First-principles data

| crystal | space group | system | functional | remark | formation energy [eV] |
|---|---|---|---|---|---|
| Ge4Si | I-4m2 | neutral Ge vacancy (site 2 of 5), 50-atom cell, Si-rich | LDA | doubtful: it includes the strain energy of another functional's geometry | 3.53 |
| ScVB₄ | Pmmm | neutral B vacancy (site 2 of 2), 24-atom cell, from the pure elements | PBE | - | 3.01 |